Q: What does r2SCAN give for Ba4Pd3 (I-43d, #220) (remark: metallic, and in good metals electrons carry most of the heat)?
A: The ratio of bulk modulus to shear modulus is 2.35, the longitudinal speed of sound is 2.62 km s⁻¹, the shear-wave speed c_s is 1.37 km s⁻¹, the Debye velocity is 1.53 km s⁻¹, the T_D is 141 K and the κ_min is 0.29 W/mK.

Q: What does r²SCAN+U give for ScMoF6 (Fm-3m, #225)?
A: The ratio of bulk modulus to shear modulus is 2.57, the longitudinal speed of sound is 6.98 km s⁻¹, the shear-wave speed c_s is 3.53 km s⁻¹, the Debye velocity is 3.96 km s⁻¹, the T_D is 460 K and the κ_min is 1.2 W/mK.

Task: estimate the r2SCAN result for CrB4 (Immm) (remark: metallic, and in good metals electrons carry most of the heat).
Answer: ratio of bulk modulus to shear modulus 1.05, longitudinal speed of sound 12.3 km s⁻¹, shear-wave speed c_s 7.98 km s⁻¹, Debye velocity 8.75 km s⁻¹, T_D 1340 K and κ_min 4.2 W/mK

Task: estimate the r²SCAN+rVV10 result for MnFeSe4 (P2/m, #10) (remark: metallic, and in good metals electrons carry most of the heat).
Answer: ratio of bulk modulus to shear modulus 1.98, longitudinal speed of sound 3.34 km s⁻¹, shear-wave speed c_s 1.83 km s⁻¹, Debye velocity 2.04 km s⁻¹, T_D 224 K and κ_min 0.53 W/mK